compound	space group	system	method	remark	result
α-cristobalite SiO2(101) surface with 4.9 single silanols/nm²	-	etch step (*O)3SnF + HF(g) → (*O)2SnF2···*OH (HF adding across the Sn-O back bond; Sn in place of the reacting Si atom), simulation box with 1.63 nm² in-plane area	HSE06-D3(BJ)//r2SCAN+rVV10 with a ωB97M-V cluster correction	r2SCAN+rVV10 missed its lab check on barriers; a lower adsorbed state, with the proton already passed, may exist	barrier height ΔE‡ above the adsorbed pre-reaction complex 0.29 eV
InGaZnO4 in the amorphous phase	-	Zn atom (bonded to 3 O and 1 H; to 4 O without the defect; 1.65 Å from the defect) at an O vacancy holding one H (charge -1; as H on metal; the missing O was bonded to 3 In and 1 Zn; nearest metals Zn at 1.6 Å, In at 2.0 Å, In at 2.3 Å, In at 2.5 Å and Ga at 3.6 Å)	LAK on r2SCAN geometries	such values missed their lab check; a learned potential made the glass; metals trap two of the electrons, and in HSE06 such forms are almost never as stable as charge +1	⁶⁷Zn quadrupolar coupling constant C_Q 11.5 MHz
RuO3(OH)* dissociation into RuO3* and OH* on Ru(10-11)	-	-	harmonic transition-state theory on RPBE//rev-vdW-DF2	-	300 °C reverse rate constant per site at unit coverages, log10(k/s⁻¹) 10.7
clean silicon (100) surface with buckled Si-Si dimers and p(2×2) periodicity	-	etch step (*Si)2(*SiF)SiF → the surface without it + SiF2(g) (SiF2 leaving, with its neighbour's F; once the site has reacted with 1 F2), periodic surface cell, 1.18 nm² in area	HSE06-D3(BJ)//r2SCAN+rVV10	r2SCAN+rVV10 missed its lab check on desorption; for the first to leave a perfect terrace; other bonds change too	ΔE to the separated products 5.00 eV
a-HfO2 slab with 6.7 surface OH per nm²	-	reaction O-H* + Hf(OtBu)4 → O-Hf(OtBu)3* + tBuOH (Hf(OtBu)4 = tetrakis(tert-butoxo)hafnium) at a full inhibitor layer of butylphosphonic acid (bound by BuPO3H2 + OH* → PC4H10O3* + H2O; 3.3 per nm²), 1.19 nm² of surface per supercell	r2SCAN+rVV10	not checked against measurements; crowded by its periodic images; from a constrained structure, not a true saddle; one patch of a glass that a learned potential made; other bonds change too	barrier height measured from the adsorbed state 6.90 eV
anti-ThCr2Si2-type La2BiO2	-	geometry optimized at the r²SCAN level	PBEsol + Boltzmann transport with a constant mean free path	the same calculation in r2SCAN missed its lab check; so anisotropic that a polycrystal's value can lie far from the mean; numerically unsure, as it hardly conducts in one direction	295 K Hall concentration (unsigned, from the mean Hall coefficient) 1.69 ×10²² cm⁻³
Ti2AlC	P63/mmc	B trapped at a vacancy of Ti, B next to 3 C	r²SCAN	-	minimum B-C distance 1.65 angstrom; off-centre distance of boron from the closest ideal titanium site (vacated) 0.94 angstrom